Task: estimate the PET-OMat-S (machine-learned potential) result for FePdPt2 (P4/mmm) (remark: not the ground state).
Answer: formation energy per atom -0.19 eV atom⁻¹

Task: estimate the HSE06@PBE result for Cd2SnSiO6 (R3) (biaxially strained by -1.2% in the (10-10) plane).
Answer: computed E_gap 3.31 eV